First-principles data

vdW-DF-cx predicts that Sn2PSe2 [R-3m] (-1.6% uniaxial strain along [11-20]) has a near-Fermi-level density of states (DOS, window half-width ≈ 0.2 eV) of 0.232 states/eV per atom.
DFT-HSE06 predicts that hexagonal InHf<sub>3</sub>Bi<sub>5</sub> [P6/mmm] (remark: doubtful) has a near-Fermi-level density of states (DOS, window half-width ≈ 0.2 eV) of 0.428 states/eV per atom.
vdW-DF2 gives Ti5Ta [Amm2] a near-Fermi-level density of states (DOS, window half-width ≈ 0.2 eV) of 1.469 states/eV per atom.
optB88-vdW gives shandite-type Ni<sub>3</sub>In<sub>2</sub>Se<sub>2</sub> a near-Fermi-level density of states (DOS, window half-width ≈ 0.2 eV) of 0.579 states/eV per atom.
TM gives monoclinic MnRh<sub>2</sub>Pt<sub>6</sub> [C2/m] (remark: not the ground state) a near-Fermi-level density of states (DOS, window half-width ≈ 0.2 eV) of 1.287 states/eV per atom, a spin polarization around the Fermi energy of 26.86 % and a maximum local spin moment of 3.571 μ_B.
WC predicts that hexagonal CoN [P-6m2] has a near-Fermi-level density of states (DOS, window half-width ≈ 0.2 eV) of 1.079 states/eV per atom and an average band velocity magnitude at E<sub>F</sub> of 2.358 10⁵ m/s.
Measurements on unstrained MnAlGe (Cu2Sb type, P4/nmm) find an ordered moment of 1.7 μB (for Mn, M(I) site). DFT-PBEsol gives Cu2Sb-type MnAlGe [P4/nmm] (+1% uniaxial strain along [100]) a near-Fermi-level density of states (DOS, window half-width ≈ 0.2 eV) of 0.564 states/eV per atom, a spin polarization around the Fermi energy of -46.77 %, a maximum local spin moment of 1.794 μ_B, an elastic strain energy of 0.448 meV/atom and a uniaxial stress σ (positive in tension) of 1.096 GPa.
DFT-r2SCAN predicts that rhombohedral Au<sub>4</sub>B [R-3m] (-2.4% biaxial strain in the (0001) plane) has a near-Fermi-level density of states (DOS, window half-width ≈ 0.2 eV) of 0.341 states/eV per atom, an elastic strain energy of 7.060 meV/atom and a half-trace of the in-plane stress tensor (compression negative) of -2.994 GPa.
DFT-r2SCAN predicts that orthorhombic Zn<sub>2</sub>GaMg [Pmma] (+2% uniaxial strain along [001]) has a near-Fermi-level density of states (DOS, window half-width ≈ 0.2 eV) of 0.301 states/eV per atom, an elastic strain energy of 2.216 meV/atom and a uniaxial stress σ (positive in tension) of 2.251 GPa.
DFT (LDA) predicts that tetragonal Ni<sub>3</sub>Cu<sub>5</sub> [P4mm] (-1% uniaxial strain along [110]) has a near-Fermi-level density of states (DOS, window half-width ≈ 0.2 eV) of 0.905 states/eV per atom.
v2-sregTM gives cubic MnIrCuZn [F-43m] (remark: not the ground state) a near-Fermi-level density of states (DOS, window half-width ≈ 0.2 eV) of 0.477 states/eV per atom, an average band velocity magnitude at E<sub>F</sub> of 5.188 10⁵ m/s, a spin polarization around the Fermi energy of -12.47 % and a maximum local spin moment of 3.463 μ_B.
v2-sregTM predicts that tetragonal Y<sub>2</sub>CoPt [P4/mmm] has a near-Fermi-level density of states (DOS, window half-width ≈ 0.2 eV) of 0.445 states/eV per atom, an average band velocity magnitude at E<sub>F</sub> of 6.061 10⁵ m/s, a spin polarization around the Fermi energy of 31.67 % and a maximum local spin moment of 1.316 μ_B.
DFT-HSE06 predicts that monoclinic Pt<sub>2</sub>CuAl<sub>4</sub> [C2/m] (on the lattice of Ni2CuAl4) has a near-Fermi-level density of states (DOS, window half-width ≈ 0.2 eV) of 0.233 states/eV per atom.
GAM gives hexagonal NaGeBi [P6<sub>3</sub>mc] a near-Fermi-level density of states (DOS, window half-width ≈ 0.2 eV) of 0.129 states/eV per atom.
DFT-PBEsol predicts that tetragonal In<sub>5</sub>CN<sub>4</sub> [I4/m] (+1.5% biaxial strain in the (110) plane) has a near-Fermi-level density of states (DOS, window half-width ≈ 0.2 eV) of 0.459 states/eV per atom, an elastic strain energy of 4.895 meV/atom and a half-trace of the in-plane stress tensor (compression negative) of 4.238 GPa.
HLE17 gives rhombohedral TiTaCr<sub>2</sub>C<sub>4</sub> [R-3m] (remark: doubtful: a missing or small moment may come from starting with too little spin, or none) a near-Fermi-level density of states (DOS, window half-width ≈ 0.2 eV) of 0.910 states/eV per atom.